DFT results

ordered Sc0.5In0.5N in R3m was studied in DFT-PBEsol, where its directional harmonic mean hole mass ⟨1/mh*⟩⁻¹ equals 0.924 m₀, its VRH shear modulus G equals 45.87 GPa, its polycrystalline Young's modulus (Hill) equals 124.2 GPa, its elastic stiffness coefficient c11 equals 229.7 GPa and its elastic stiffness coefficient c12 equals 113.5 GPa.